hexagonal SiC (4H, P6₃mc) containing 3.8×10²⁰ N atoms/cm³ in place of 0.781% of the C atoms, uncharged dopants in a regular array, each on a hexagonal site next to 4 silicon atoms, r2SCAN lattice as before doping, 3m symmetry at the dopant, SOC ignored | TASK on r2SCAN geometries (remark: not checked against measurements; another form is close in energy, and other methods may prefer it) | Fermi level referenced to the CBM in the charged, jellium-compensated undoped cell with as many conduction electrons: 0.246 eV
3C-SiC (F-43m) with Sb on 1.56% of the C sites (7.6×10²⁰ cm⁻³), periodic array of neutral dopants, at the undoped r2SCAN lattice, no spin-orbit coupling | LAK on r2SCAN geometries (remark: not checked against measurements; the Fermi level is uncertain) | Fermi energy measured from the bottom of the conduction band: 0.325 eV
Si3Ge (P-4m2) with Te on 6.25% of the Ge sites (7.5×10²⁰ cm⁻³), ordered alloy, periodic array of neutral dopants, at the undoped r2SCAN lattice, no spin-orbit coupling | LAK on r2SCAN geometries (remark: not checked against measurements) | ε_F − ε_c for rigid undoped-host bands at matched electron concentration: 0.499 eV | rigid-band density of states at the Fermi level of the undoped host at the same electron concentration: 7.3e+21 per eV per cm³
Si3Ge (space group P-4m2) with 4.17% of the Si atoms replaced by Sb (1.5×10²¹ cm⁻³), ordered alloy, periodic array of neutral dopants, site beside 2 Si and 2 Ge, at the undoped r2SCAN lattice, site symmetry mm2, no spin-orbit coupling | HSE06 on r2SCAN geometries (remark: not checked against measurements; another form is close in energy, and other methods may prefer it) | ε_F − ε_c for rigid undoped-host bands at matched electron concentration: 0.540 eV | rigid-band density of states at the Fermi level of the undoped host at the same electron concentration: 6.8e+21 per eV per cm³
heavily bismuth-doped germanium (Fd-3m, 3.12% of sites substituted, 1.4×10²¹ cm⁻³), neutral dopants arranged periodically, fixed undoped r2SCAN cell, without spin-orbit interaction, E_c evaluated at L | TASK on r2SCAN geometries (remark: not checked against measurements; the Fermi level is uncertain; the sampled k-points may miss some valleys) | Fermi energy measured from the bottom of the conduction band: 0.503 eV
F-43m InAs host with silicon incorporated at 3.7% of the indium lattice positions (6.6×10²⁰ cm⁻³), neutral dopant repeated periodically, cell clamped at the dopant-free r2SCAN+rVV10 lattice, SO coupling ignored | HSE06 on r2SCAN geometries (remark: not checked against measurements; the Fermi level is uncertain; the sampled k-points may miss some valleys) | Fermi energy measured from the bottom of the conduction band: 1.434 eV
In2O3 (Ia-3) with Zr on 3.12% of the In sites (9.5×10²⁰ cm⁻³), periodic array of neutral dopants, site beside 6 O, at the undoped r2SCAN lattice, site symmetry 2, no spin-orbit coupling | r2SCAN meta-GGA (remark: not checked against measurements; another form is close in energy, and other methods may prefer it) | Fermi energy measured from the bottom of the conduction band: 1.162 eV
H-substituted In2O3 (Ia-3, 2.08% of O atoms replaced, dopant density 9.5×10²⁰ cm⁻³), neutral dopants in a periodic supercell, undoped r2SCAN lattice parameters, without SOC | r2SCAN meta-GGA (remark: not checked against measurements) | ε_F − ε_c for rigid undoped-host bands at matched electron concentration: 1.207 eV | rigid-band density of states at the Fermi level of the undoped host at the same electron concentration: 1.6e+21 per eV per cm³
Cl-substituted beta-Ga2O3 (C2/m, O-site fraction 1.11%, dopant concentration 6.3×10²⁰ cm⁻³), periodic array of neutral dopants, site beside 3 Ga (1 of them tetrahedral), at the undoped r2SCAN lattice, no spin-orbit coupling | r2SCAN meta-GGA (remark: not checked against measurements) | Fermi level referenced to the CBM in the charged, jellium-compensated undoped cell with as many conduction electrons: 0.840 eV
GaN:Ge (P6_3mc, N_Ge = 6.1×10²⁰ cm⁻³, substitutional on 1.39% of the Ga sublattice), neutral dopants in a periodic supercell, undoped r2SCAN lattice parameters, without SOC | TASK on r2SCAN geometries (remark: not checked against measurements) | ε_F − ε_c for rigid undoped-host bands at matched electron concentration: 0.943 eV | rigid-band density of states at the Fermi level of the undoped host at the same electron concentration: 1.3e+21 per eV per cm³
SnO2 (P42/mnm) doped on the O site at an atomic ratio F/(F + O) = 1.56% (8.6×10²⁰ cm⁻³), neutral dopants in a periodic supercell, undoped r2SCAN lattice parameters, without SOC | r2SCAN meta-GGA (remark: not checked against measurements) | Fermi level referenced to the CBM in the charged, jellium-compensated undoped cell with as many conduction electrons: 1.117 eV
Si (Fd-3m) with Te on 0.781% of the Si sites (3.9×10²⁰ cm⁻³), periodic array of neutral dopants, at the undoped r2SCAN lattice, no spin-orbit coupling | HSE06 on r2SCAN geometries (remark: not checked against measurements) | ε_F − ε_c for rigid undoped-host bands at matched electron concentration: 0.243 eV | rigid-band density of states at the Fermi level of the undoped host at the same electron concentration: 5.8e+21 per eV per cm³
Sn-doped GaN (P63mc, 6.25% of Ga sites substituted, 2.7×10²¹ cm⁻³), neutral dopants in a periodic supercell, undoped r2SCAN lattice parameters, without SOC | TASK on r2SCAN geometries (remark: not checked against measurements; the Fermi level is uncertain) | Fermi energy measured from the bottom of the conduction band: 1.699 eV
I-doped ZnO (P63mc, 2.78% of O sites substituted, 1.2×10²¹ cm⁻³), neutral dopants in a periodic supercell, undoped r2SCAN lattice parameters, without SOC | r2SCAN meta-GGA (remark: not checked against measurements) | ε_F − ε_c for rigid undoped-host bands at matched electron concentration: 1.216 eV | rigid-band density of states at the Fermi level of the undoped host at the same electron concentration: 2e+21 per eV per cm³
ZnO:F (P6_3mc, N_F = 5.9×10²⁰ cm⁻³, substitutional on 1.39% of the O sublattice), neutral dopants in a periodic supercell, undoped r2SCAN lattice parameters, without SOC | LAK on r2SCAN geometries (remark: not checked against measurements) | ε_F − ε_c for rigid undoped-host bands at matched electron concentration: 0.835 eV | rigid-band density of states at the Fermi level of the undoped host at the same electron concentration: 1.4e+21 per eV per cm³
Sb-substituted InGaZnO4 (R3m, 11.1% of the Zn sublattice, 1.4×10²¹ cm⁻³), Ga and Zn on separate crystal planes, periodically arranged neutral dopants, cell fixed to the undoped r2SCAN one, spin-orbit interaction omitted | r2SCAN meta-GGA (remark: not checked against measurements) | Fermi level referenced to the CBM in the charged, jellium-compensated undoped cell with as many conduction electrons: 1.344 eV
Ta-substituted In2O3 (Ia-3, 3.12% of In atoms replaced, dopant density 9.5×10²⁰ cm⁻³), neutral dopant in a periodic supercell, site coordinated by 6 O, undoped r2SCAN lattice parameters, site symmetry 2, without SOC | TASK on r2SCAN geometries (remark: not checked against measurements; another form is close in energy, and other methods may prefer it) | Fermi energy measured from the bottom of the conduction band: 1.505 eV
Se-substituted GaAs (F-43m, As-site dopant fraction 6.25%, dopant concentration 1.4×10²¹ cm⁻³), neutral dopants in a periodic supercell, undoped r2SCAN lattice parameters, without SOC | LAK on r2SCAN geometries (remark: not checked against measurements) | ε_F − ε_c for rigid undoped-host bands at matched electron concentration: 0.701 eV | rigid-band density of states at the Fermi level of the undoped host at the same electron concentration: 8.1e+21 per eV per cm³
InGaZnO4 (R3m) with Si on 6.25% of the Ga sites (7.7×10²⁰ cm⁻³), crystal with Ga and Zn in separate layers, periodic array of neutral dopants, at the undoped r2SCAN lattice, no spin-orbit coupling | TASK on r2SCAN geometries (remark: not checked against measurements) | ε_F − ε_c for rigid undoped-host bands at matched electron concentration: 0.918 eV | rigid-band density of states at the Fermi level of the undoped host at the same electron concentration: 1.5e+21 per eV per cm³
Si-substituted In2O3 (Ia-3, 3.12% of In atoms replaced, dopant density 9.5×10²⁰ cm⁻³), neutral dopant in a periodic supercell, site coordinated by 6 O, undoped r2SCAN lattice parameters, site symmetry -3, without SOC | HSE06 on r2SCAN geometries (remark: not checked against measurements; another form is close in energy, and other methods may prefer it) | ε_F − ε_c for rigid undoped-host bands at matched electron concentration: 1.201 eV | rigid-band density of states at the Fermi level of the undoped host at the same electron concentration: 1.5e+21 per eV per cm³
Bi-substituted SiGe (F-43m, Si-site dopant fraction 6.25%, dopant concentration 1.5×10²¹ cm⁻³), ordered alloy supercell, periodic charge-neutral doping, pristine r2SCAN lattice constants, SOC not included | LAK on r2SCAN geometries (remark: not checked against measurements; the sampled k-points may miss some valleys) | Fermi energy measured from the bottom of the conduction band: 0.322 eV
3C-SiC (F-43m) containing 3.0×10²¹ cm⁻³ of substitutional Sb_C (6.25% of the C sublattice), neutral dopants in a periodic supercell, undoped r2SCAN lattice parameters, without SOC | LAK on r2SCAN geometries (remark: not checked against measurements) | Fermi level referenced to the CBM in the charged, jellium-compensated undoped cell with as many conduction electrons: 0.952 eV
ZnO:Ge (P6_3mc, N_Ge = 8.8×10²⁰ cm⁻³, substitutional on 2.08% of the Zn sublattice), neutral dopants in a periodic supercell, undoped r2SCAN lattice parameters, without SOC | r2SCAN meta-GGA (remark: not checked against measurements) | ε_F − ε_c for rigid undoped-host bands at matched electron concentration: 1.471 eV | rigid-band density of states at the Fermi level of the undoped host at the same electron concentration: 2.6e+21 per eV per cm³
SnO2 (P42/mnm) with W on 2.08% of the Sn sites (5.7×10²⁰ cm⁻³), periodic array of neutral dopants, at the undoped r2SCAN lattice, no spin-orbit coupling | TASK on r2SCAN geometries (remark: not checked against measurements; dopant states pin the Fermi level, so the carrier count is an estimate) | Fermi energy measured from the bottom of the conduction band: 0.702 eV
3C-SiC (F-43m) containing 1.8×10²¹ cm⁻³ of substitutional Sb_Si (3.7% of the Si sublattice), neutral dopants in a periodic supercell, undoped r2SCAN lattice parameters, without SOC | LAK on r2SCAN geometries (remark: not checked against measurements) | Fermi energy measured from the bottom of the conduction band: 0.695 eV
Zr-substituted InGaZnO4 (R3m, 25% of the In sublattice, 3.1×10²¹ cm⁻³), Ga and Zn on separate crystal planes, periodically arranged neutral dopants, cell fixed to the undoped r2SCAN one, spin-orbit interaction omitted | HSE06 on r2SCAN geometries (remark: not checked against measurements; the Fermi level is uncertain) | Fermi energy measured from the bottom of the conduction band: 1.914 eV
Si-substituted InGaZnO4 (R3m, 25% of the Zn sublattice, 3.1×10²¹ cm⁻³), Ga and Zn on separate crystal planes, periodically arranged neutral dopants, cell fixed to the undoped r2SCAN one, spin-orbit interaction omitted | HSE06 on r2SCAN geometries (remark: not checked against measurements) | Fermi level referenced to the CBM in the charged, jellium-compensated undoped cell with as many conduction electrons: 2.959 eV
F-43m InAs host with tin incorporated at 3.12% of the indium lattice positions (5.6×10²⁰ cm⁻³), neutral dopant repeated periodically, cell clamped at the dopant-free r2SCAN+rVV10 lattice, SO coupling ignored | LAK on r2SCAN geometries (remark: not checked against measurements; the Fermi level is uncertain; the sampled k-points may miss some valleys) | Fermi energy measured from the bottom of the conduction band: 1.172 eV
La-doped ZnO (P63mc, 2.78% of Zn sites substituted, 1.2×10²¹ cm⁻³), neutral dopants in a periodic supercell, undoped r2SCAN lattice parameters, without SOC | HSE06 on r2SCAN geometries (remark: not checked against measurements) | Fermi energy measured from the bottom of the conduction band: 1.181 eV
Ti-substituted InGaZnO4 (R3m, 11.1% of the Zn sublattice, 1.4×10²¹ cm⁻³), Ga and Zn on separate crystal planes, periodically arranged neutral dopants, cell fixed to the undoped r2SCAN one, spin-orbit interaction omitted | LAK on r2SCAN geometries (remark: not checked against measurements) | Fermi level referenced to the CBM in the charged, jellium-compensated undoped cell with as many conduction electrons: 1.312 eV
monoclinic β-Ga2O3 (C2/m) with 2.78% of the O atoms replaced by F (1.6×10²¹ cm⁻³), periodic neutral impurity centers of C_s symmetry, first shell of 3 Ga with 1 in tetrahedral coordination, pristine r2SCAN lattice vectors, non-SOC calculation | TASK on r2SCAN geometries (remark: not checked against measurements; another form is close in energy, and other methods may prefer it) | Fermi energy measured from the bottom of the conduction band: 1.269 eV
Zr-substituted beta-Ga2O3 (C2/m, Ga-site fraction 2.5%, dopant concentration 9.5×10²⁰ cm⁻³), dopants: neutral and periodic, site neighbors: 6 O, lattice: undoped r2SCAN, SOC: off | TASK on r2SCAN geometries (remark: not checked against measurements) | ε_F − ε_c for rigid undoped-host bands at matched electron concentration: 0.971 eV | rigid-band density of states at the Fermi level of the undoped host at the same electron concentration: 1.8e+21 per eV per cm³